Calculated properties

| Formula | Symmetry | Case | Theory | Remark | Result |
|---|---|---|---|---|---|
| TiSi₂ | Fddd | off-center N on the Ti site, axes labelled so that c > b > a | RPBE + defect scattering theory | not checked against measurements | isotropic average of the dilute-limit defect resistivity per at.% 27.4 μΩ cm per at.% |
| N on O's site in a stack of amorphous HfO2 between Ru(0001) electrodes | - | 1.4 Å from the electrode's outer plane at interface 1, at a site bonded to 3 Hf + 1 Ru, 10.5×10¹³ per cm² | HSE06 hybrid DFT | one site in one model; the defect moves or rebonds away from this site; includes a wider rearrangement of the stack; run without spin; not checked against measurements | E^f at E_F of the metal electrode, vs. N₂ and O₂ molecules 2.87 eV |
| cubic Sc2O3 | Ia-3 | interstitial Li, in the lowest form on its migration path | HSE06 hybrid DFT | a rival form or path lies close; not checked against measurements | P_min (q = +1, E_F at VBM), lowest principal value of the elastic dipole tensor P_ij (P > 0 for expansion) 3.9 eV; elastic dipole tensor, middle principal component, q = +1, E_F at VBM, positive if the defect expands the lattice 4.9 eV; highest principal component of the elastic dipole tensor, P_max (charge state +1, Fermi level at the valence band maximum, positive for expansion of the host) 7.0 eV |
| perovskite (SrHfO₃)_8 cell with Hf occupying 1 of the Sr positions and 1 more left vacant | - | lowest arrangement found, stress-free, space group Pmm2, pseudocubic axes a ≤ b ≤ c | DFT (PBEsol) | not checked against measurements | unit cell parameter a 4.007 Å; lattice parameter b 4.044 Å; length of lattice vector c 4.069 Å; V_cell/Z 65.94 Å³; mean metal–anion–metal bridging angle between octahedra 152.9 deg |
| the reaction Ni(CO)4(g) + 2/3 Si3H8(g) → NiSi2(s) + 4 CO(g) + 8/3 H2(g) | - | - | CCSD(T) with measured sublimation enthalpies and rev-vdW-DF2's formation energy of the solid | - | ΔH_rxn(298 K) 0.06 eV |
| H-covered Si(001)-2×1, with one C atom just under the site | - | reaction GeH4(g) + H* → GeH3* + H2(g) (exchange with a surface group; the molecule's Ge atom gives one of its own H atoms to the leaving group, and takes the surface's) at a surface Si atom, 2.36 nm² cell | HSE06-D3(BJ)//r2SCAN+rVV10 | not checked against measurements | energy barrier measured from the adsorbed state 2.15 eV; ΔE_TS with reactants at infinite separation as reference 1.84 eV; reverse reaction barrier relative to the adsorbed product state 2.27 eV; E_a,overall incl. desorption (largest energy increase from any state to a later one) 2.15 eV |
| non-crystalline In–Ga–Zn oxide with [In]:[Ga]:[Zn] = 2:2:1 | - | O atom (bonded to 1 In and 2 Ga; 3.23 Å from the defect) at interstitial H (charge -1; as a hydroxyl; nearest metals Ga at 2.7 Å, Zn at 2.7 Å, In at 2.9 Å, In at 2.9 Å and In at 3.1 Å) | r2SCAN meta-GGA | not checked against measurements; a learned potential made the glass; metals trap two of the electrons, and in HSE06 such forms are almost never as stable as charge +1; without the cell's charged background, about 0.2 eV higher per unit of positive charge; with the core hole its sign may differ | initial-state contribution to the O 1s binding energy shift from the average over O atoms in the defect-free film -0.10 eV; defect-induced initial-state shift in the O 1s binding energy of the same atom 0.03 eV |
| gas-phase dissociative electron attachment e⁻ + AlCl(OEt) → Al(OEt) + Cl⁻ | - | - | r2SCAN-D4//ωB97X-D3(BJ) | not checked against measurements | thermochemical threshold E_th(0 K) -0.29 eV |
| bare Ru(0001) | - | Ru atom (in C9H9O3Ru; bonded to 7 C) of the adsorbed product of the step Ru(dmbd)(CO)3 → C9H9O3Ru* + H* (Ru(dmbd)(CO)3 dissociates at a C-H bond of one of the diene's methyls; dmbd = 2,3-dimethylbutadiene), coverage 0.99 per nm² | RPBE ΔSCF on r2SCAN+rVV10 geometries | its lab check passed, but had no case like this; the product may have lower forms; a charge-transfer final state, so the main line may lie higher; less sure for a transition metal in a compound | E_B(Ru 3d5/2) (E_F = 0, calibrated to one experimental line) 281.15 eV; ΔE_B(Ru 3d5/2) relative to the substrate line 1.16 eV |
| Br atom elimination from CFBr upon gas-phase electron capture to leave the CF⁻ anion | - | - | r2SCAN-D4//ωB97X-D3(BJ) | not checked against measurements | thermochemical threshold E_th(0 K) 2.14 eV |
| oxygen interstitial defect in amorphous In-Ga-Zn oxide of metal composition In:Ga:Zn = 3:1:1 | - | charge 0, as a peroxide ion, with O bonded to In at 2.26 Å, In at 2.29 Å, In at 2.31 Å, and O bonded to In at 2.27 Å, In at 2.28 Å | r2SCAN meta-GGA | a learned potential made the glass | distance between the two bonded oxygen atoms 1.490 Å; largest harmonic vibrational wavenumber with only the defect atoms free to move 835 cm^-1; ⟨q_Bader⟩ of those O atoms -0.71 e |
| low-density a-InGaZnO₄ model with ρ = 5.53 g·cm⁻³ | - | O atom (bonded to 2 In, 1 Ga and 1 Zn; to 1 Ga and 2 Zn without the defect; 2.58 Å from the defect) at interstitial H (charge -1; as H on metal; nearest metals Ga at 1.7 Å, Zn at 1.8 Å, Zn at 2.1 Å, Zn at 3.3 Å and Ga at 3.7 Å) | r2SCAN meta-GGA | not checked against measurements; a learned potential made the glass; usually not the lowest form at this charge; includes a lasting rearrangement of the glass; without the cell's charged background, about 0.2 eV higher per unit of positive charge; with the core hole its sign may differ | initial-state contribution to the O 1s binding energy shift from the average over O atoms in the defect-free film 0.09 eV; defect-induced initial-state shift in the O 1s binding energy of the same atom 0.00 eV |
| α-PbO₂-structured TiO₂ with 2 In replacing Ti and 1 vacant O site for every 12 formula units | - | most stable configuration found, fully relaxed cell, P1 symmetry | r2SCAN+rVV10 | not checked against measurements; the α-PbO2-type cell's phonons weren't tested | average Ti–ligand bond length 1.928 Å; effective number of neighbours coordinating titanium 5.3; average In–ligand bond length 2.121 Å; effective number of neighbours coordinating indium 5.4 |
| transition-state structure for vapor-phase formation of Si(CH₃)₃(OSiH₂OSiH₂OH) and HCl from SiCl(CH₃)₃ and HOSiH₂OSiH₂OH | - | singlet path; second reactant: a molecular model of a pair of neighbouring silanols; surface modeled: silica | ωB97X-D3(BJ) | - | r_Si–Cl (breaking bond) 2.40 Å; Si–Cl Mayer BO (bond being broken) 0.65; r_H–O (breaking bond) 0.98 Å; H–O Mayer BO (bond being broken) 0.84; Si-O distance (forming bond) 2.10 Å; BO_Mayer(Si–O) of the forming bond 0.46 |
| an extra Rb atom in hydrogenated amorphous silicon nitride (SiN:H) with 20% H | - | charge +1, Fermi level at mid-gap, mean over cells' lowest sites | r2SCAN meta-GGA | not checked against measurements; the glass is a bond-switching model; the guest binds to a flaw of the glass in some cells | E_sol vs. bulk Rb -0.90 eV; formation energy with μ_Rb set to the energy of an isolated Rb atom -1.65 eV |
| Se + Au system (two neutral atoms in free space) | - | lowest-energy state found, zero impact parameter, as a function of c.m. collision energy | scalar-relativistic LDA | not checked against measurements | closest-approach distance at 1 eV 1.779 Å; closest-approach distance at 3 eV 1.717 Å; closest-approach distance at 10 eV 1.584 Å; closest-approach distance at 30 eV 1.399 Å; closest-approach distance at 100 eV 1.158 Å; closest-approach distance at 300 eV 0.931 Å |
| gaseous SiBrI3 | - | name: bromotriiodosilane | ωB97M-V//ωB97X-D3(BJ) | - | weight of I-centered 5p orbitals in the relaxed anion's excess-electron orbital 52 %; weight of Si-centered 3s orbitals in the relaxed anion's excess-electron orbital 28 %; weight of Si-centered 3p orbitals in the relaxed anion's excess-electron orbital 11 %; weight of Br-centered 4p orbitals in the relaxed anion's excess-electron orbital 4 %; root-mean-square radius of the excess electron's orbital at the optimized anion geometry 2.7 Å |
| cleavage of the N,N'-dimethylacetamidinate ligand from adsorbed AlH₂(Me-amd) on Al/Rh-terminated RhAl(110) (both fragments remaining adsorbed) | - | Me-amd: N,N'-dimethylacetamidinate | harmonic transition-state theory on rev-vdW-DF2 | this method missed its lab check on barriers; only an estimate, as no saddle converged; further bonds break past the saddle | log₁₀ of the forward rate constant k_f (s⁻¹) at 200 °C -8.3; log₁₀ of the forward rate constant k_f (s⁻¹) at 300 °C -4.9; log₁₀ of the forward rate constant k_f (s⁻¹) at 400 °C -2.4; log10 k_b (s⁻¹ per site, unit coverages) at 300 °C 5.1; reactive sticking coefficient at 300 °C (log10) 0.0 |
| β-Si₃N₄(0001) substrate with reactive-site densities of 6.0 NH₂/nm² and 6.0 NH/nm² | - | reaction N-SiH3* + NH3 + NH3 → N-SiH2(NH2)* + H2 + NH3 (co-reactant's ligand exchange; following N-H* + SiH3(NiPr2) → N-SiH3* + HNiPr2; the grafted Si is bonded to one NH of the surface), surface supercell of 1.50 nm² | HSE06-D3(BJ)//r2SCAN+rVV10 | r2SCAN+rVV10 missed its lab check on barriers | energy barrier measured from the adsorbed state 1.15 eV; ΔE_TS with reactants at infinite separation as reference 0.44 eV; reverse reaction barrier relative to the adsorbed product state 1.31 eV |
| gas-phase reaction LaI3 + H2O → LaI2(OH) + HI | - | - | ωB97M-V//PBE0-D3(BJ) | not checked against measurements; the saddle lies below the separated products; the reactants first form a complex; the barrier from the reactants' complex may be much higher | enthalpy of activation at 298 K (one step, relative to separated reactants) -14.9 kJ/mol; one-step free-energy barrier at T = 298 K and p = 1 bar, measured from the isolated reactants 22 kJ/mol; one-step free-energy barrier at T = 500 K and p = 1 bar, measured from the isolated reactants 49 kJ/mol; one-step free-energy barrier at T = 700 K and p = 1 bar, measured from the isolated reactants 74 kJ/mol |
| Ni | Fm-3m | Au on Ni's site | RPBE | this method missed its lab check | relaxation volume 7.9 Å³; strain derivative of the formation energy under tensile biaxial strain in the (111) plane -125 meV/%; formation energy change per unit tensile strain under [100] uniaxial stress -25 meV/% |
| Cu(111) (clean surface) | - | reaction RuO4 → RuO4* (between the inhibitors) at a full inhibitor layer of benzotriazole (bound by benzotriazole → C6H4N3* + ½ H2; 4.7 per nm²), supercell area of 1.48 nm² | r2SCAN+rVV10 | not checked against measurements; the inhibitors move aside, over an unknown barrier; the top may be a constrained point on the way into the layer | ΔE‡ relative to the separated reactants 0.61 eV |
| Al2O3 on As-terminated In0.5Ga0.5As(001) | - | As atom (bonded to 1 H at 1.51 Å, 1 Al at 2.44 Å, 1 Ga at 2.53 Å and 1 In at 2.65 Å; bonded to the added H; 1.4 Å into the In0.5Ga0.5As from the interface) at a regular As-As bond with added H (charge +1; 1.4 Å into the In0.5Ga0.5As from the interface) in a stack | HSE06 hybrid DFT | one small model of the interface; the alloy is an ordered stand-in | ground-state intrinsic atomic orbital charge q_IAO of As -0.12 e |
| w-AlN | - | As_N center, charge +3, spin 1/2, about C1 symmetry, nucleus: As with 1 N at 1.97 Å and 4 Al at 2.28 to 2.53 Å, part of the defect and with the most spin | DD-PBE0 on HSE06 geometries | - | eQV_zz/h at the ⁷⁵As nucleus -373 MHz; net unpaired spin inside the atomic Voronoi polyhedron 0.509 electrons |